First-principles data

We ran HSE06 (relaxed in HSE06) + transition-state theory with r²SCAN prefactors on oxygen vacancy in low-density amorphous InGaZnO4 (5.24 g/cm³) (independent structural model 6 with 168 atoms) (remark: a learned potential made the glass; not checked against measurements; corrected for the glass's own relaxation) and found that its Arrhenius Ea of defect diffusivity D, charge +2, 100–400 °C is 1.79 eV and its log10 D0 (cm²/s), q = +2, 100–400 °C is -0.4.
When the band of the symmetric Si-H stretch of SiH3 bonded to Si (one mode per cell) at the reacting site after the step SiH4(g) → SiH3* + H* (at two neighbouring top atoms (bare Si and bare Si)) on otherwise hydrogen-terminated Si(111) surface (cell covering 1.2 square nanometres) is calculated with rev-vdW-DF2 (remark: the product may have lower forms), the average length of the stretching bonds is 1.497 Å.
We ran DFT-r2SCAN on an unsupported 1.17-nm-thick nanosheet with (110) faces, made of Ta (space group Im-3m, No. 229) (5 atomic planes, ordered array of 6.5 N adatoms per nm² on the upper surface, at 300 K, current flow in the [001] direction) (remark: not checked against measurements) and found that its width-normalised ballistic conductance for a chemical potential shift of -0.2 eV is 21.7 G₀/nm, its width-normalised ballistic conductance for a chemical potential shift of -0.1 eV is 21.2 G₀/nm, its width-normalised ballistic conductance for a chemical potential shift of +0.1 eV is 19.2 G₀/nm and its width-normalised ballistic conductance for a chemical potential shift of +0.2 eV is 18.6 G₀/nm.
We ran HSE06 on r²SCAN geometries on sodium interstitial in amorphous hydrogenated silicon, 10 at.% hydrogen (EF = E_CBM − Eg/2) (remark: not checked against measurements; a learned potential made the glass) and found that its ground-state charge state is 1 e.
We ran DFT-PBEsol on Rb2Au3Tl (space group Pmma) (r2SCAN structure, axes a < b < c) and found that its resistivity–mean free path product for transport along a, constant-λ approximation is 60.3 ×10⁻¹⁶ Ω m², its ρ₀λ product along b (constant mean free path approximation) is 115 ×10⁻¹⁶ Ω m², its product of bulk resistivity and electron mean free path for current along c, with constant mean free path is 109 ×10⁻¹⁶ Ω m² and its ratio λ/⟨σ⟩ of mean free path to direction-averaged conductivity (constant λ) is 87.2 ×10⁻¹⁶ Ω m².
We ran transition-state theory on ωB97M-V//r²SCAN+rVV10 (no better than guessing on published processes) on the initial uptake of SiH2Cl2 with no inhibitor on Si0.5Ge0.5(100)-(2×1), with one H on each dimer atom versus amorphous Al2O3 with 7.2 OH per nm² (precursor gas at 10 Pa) (remark: r2SCAN+rVV10 missed its lab check on sticking probabilities; first steps on ideal surfaces, not a film's selectivity; one patch of a glass that a learned potential made; the limits are for a further step that takes 1 s or no time; the slab has a lower form; this approach missed its lab check on selectivity; uptake on Al2O3 may be too high) and found that its lower limit of log10 of the uptake-rate selectivity for H-terminated SiGe over Al2O3 at 400 °C is -15.4, its lower limit of log10 of the uptake-rate selectivity for H-terminated SiGe over Al2O3 at 500 °C is -13.7, its lower limit of log10 of the uptake-rate selectivity for H-terminated SiGe over Al2O3 at 600 °C is -12.3, its high end of the range of log10 uptake rate ratios for H-capped SiGe over Al2O3 at 400 °C is -12.7, its high end of the range of log10 uptake rate ratios for H-capped SiGe over Al2O3 at 500 °C is -11.4 and its high end of the range of log10 uptake rate ratios for H-capped SiGe over Al2O3 at 600 °C is -10.3.
When the (Mg(Ga) + H(i)) complex in wurtzite GaN (space group P6_3mc, No. 186) (charge 0, atom: Mg with 4 N at 2.02 to 2.16 Å, part of the defect) is calculated with DFT-r2SCAN, the ground-state q_Bader(Mg) is 1.63 e.
We ran scalar-relativistic r²SCAN on a pair of neutral C and I atoms in vacuum (pair potential normalized to the Coulomb repulsion of the bare nuclei, lowest electronic state obtained) (remark: not checked against measurements) and found that its screening function at an interatomic distance of 0.2 Å is 0.264, its screening function at an interatomic distance of 0.25 Å is 0.205, its screening function at an interatomic distance of 0.3 Å is 0.162, its screening function at an interatomic distance of 0.35 Å is 0.132, its screening function at an interatomic distance of 0.4 Å is 0.109 and its screening function at an interatomic distance of 0.45 Å is 0.0910.
When scission of SiH2F* into SiH2* and F* on the (011) face of IrSi terminated by Si (axes b < a < c) is calculated with RPBE//rev-vdW-DF2 (remark: the saddle has no imaginary mode on a rigid slab), the activation energy from the adsorbed reactant is 0.43 eV.
When the reaction Hf-O + H2 → Hf-H + H-O of one molecule with one Hf-O bond in amorphous HfO2 (at one 2 Å bond picked as typical, with the attacked Hf bonded to 5 O, and the leaving O to 4 Hf at angles of 102°, 108° and 123° to the bond) is calculated with r²SCAN+rVV10 (remark: not checked against measurements; a learned potential made the glass; other bonds change too; the search is unsure in glasses with a metal), the reactant complex energy with respect to the isolated molecule and the empty glass is 1.23 eV.
When regular O site near the interface between amorphous InGa3Zn2O8 and amorphous HfO2 on top of it (3.4 Å into the amorphous HfO2 from interface 1, total charge +1, reaction: O-H → H on another O, sought towards the channel's middle) is calculated with HISS (remark: one path at one site in one model; an end point may not be fully relaxed; may include a change elsewhere in the stack; the path dips below its end; not checked against measurements), the ETS − EFS is 0.81 eV and the ΔE = E_final − E_initial is -0.19 eV.
We ran DFT-PBEsol on the (Sn(Al) + Va(Al)) complex in face-centered cubic Al (ground-state configuration along the migration path) (remark: this method missed its lab check) and found that its lowest eigenvalue of the elastic dipole tensor (positive for lattice expansion) is 1.2 eV, its median of the three elastic dipole tensor eigenvalues (positive when the crystal tends to expand) is 3.2 eV and its highest principal component of the elastic dipole tensor, P_max (positive for expansion of the host) is 3.3 eV.